Calculated properties

1. Ru<sub>2</sub>Si (Pnma), 0.2 at.% excess Si: PBEsol + transition-state theory with r2SCAN vibrations (remark: the same calculation in r2SCAN missed its lab check on diffusion in compounds; a lower path may exist) Arrhenius activation energy at 300 °C of the net-transport (not tracer) diffusivity of Ru (along b) 2.72 eV, log10 of the net-transport (not tracer) diffusivity of Ru in cm²/s at 100 °C (along b) -39.3, log10 of the net-transport (not tracer) diffusivity of Ru in cm²/s at 300 °C (along b) -27.2, log10 of the net-transport (not tracer) diffusivity of Ru in cm²/s at 400 °C (along b) -23.5
2. RuAl (ruthenium monoaluminide) (Pm-3m), stoichiometric crystal: r2SCAN + transition-state theory with r2SCAN vibrations (remark: this method missed its lab check on diffusion in compounds; uses lower magnetic states in which it wasn't relaxed; a lower path may exist) Arrhenius activation energy at 300 °C of the net-transport (not tracer) diffusivity of Ru 3.60 eV, log10 of the net-transport (not tracer) diffusivity of Ru in cm²/s at 100 °C -50.1, log10 of the net-transport (not tracer) diffusivity of Ru in cm²/s at 300 °C -33.1, log10 of the net-transport (not tracer) diffusivity of Ru in cm²/s at 400 °C -28.4, prefactor of the net-transport (not tracer) diffusivity of Ru 0.03 cm²/s, activation volume of the net-transport (not tracer) diffusivity of Ru 1.11 atomic volumes